Task: estimate the DFT (PBEsol) result for ZnV6Sb in Pm-3.
Answer: formation energy -0.07 eV/atom